At the HSE06 ΔSCF on r2SCAN+rVV10 geometries level, a surface O atom (bonded to H and Si, and to Hf of the adsorbate; level with the adsorbate-free surface's top heavy atom) beside the adsorbed product of the step O-HfCl3* + N2H4 → O-HfCl2(NHNH2)* + HCl (earlier: HfCl4 binds at O-H and loses Cl as HCl) on α-cristobalite SiO2 (101) with silanol number αOH = 4.9 nm⁻² (single silanols) (coverage 0.61 per nm²) (remark: its lab check passed, but had no case like this; the product may have lower forms) shows a BE(O 1s) relative to E_vac of the surface prior to adsorption (single-line experimental calibration) of 539.39 eV and an oxygen 1s core-electron binding energy shift (ΔCEBE) from the same level in the substrate of 1.44 eV.
According to HSE06 ΔSCF on r2SCAN+rVV10 geometries, a surface O atom (bonded to 2 Al, and to Zr of the adsorbate; accepting an H bond from O; level with the adsorbate-free surface's top heavy atom) beside the adsorbed product of the step O-H* + Zr(NMe2)4 → O-Zr(NMe2)3* + HNMe2 on hydroxylated α-Al2O3(0001) surface with 15.3 bridging OH groups per nm² (coverage 0.73 per nm²) (remark: its lab check passed, but had no case like this; the product may have lower forms) has a BE(O 1s) relative to E_vac of the surface prior to adsorption (single-line experimental calibration) of 533.47 eV and an oxygen 1s core-electron binding energy shift (ΔCEBE) from the same level in the substrate of -0.69 eV.
At the HSE06 ΔSCF on r2SCAN+rVV10 geometries level, a surface O atom (bonded to 3 Hf; 3.8 Å below the adsorbate-free surface's top heavy atom) beside intact adsorbed MoOCl4 on a-HfO2 (6.7 OH/nm²) (coverage 0.84 per nm²) (remark: its lab check passed, but had no case like this; one small patch, and a learned potential made the glass; at best metastable, as a reacted form is lower; a bond of the surface opens) shows a BE(O 1s) relative to E_vac of the surface prior to adsorption (single-line experimental calibration) of 534.49 eV and an oxygen 1s core-electron binding energy shift (ΔCEBE) from the same level in the substrate of 0.14 eV.
According to RPBE ΔSCF on r2SCAN+rVV10 geometries, an O atom (bonded to 2 Al and Ni of the surface) of adsorbed atomic O on clean NiAl(110) surface (coverage 1.08 per nm²) (remark: its lab check passed, but had no case like this) has a BE(O 1s) relative to the Fermi edge with single-line experimental calibration of 529.74 eV.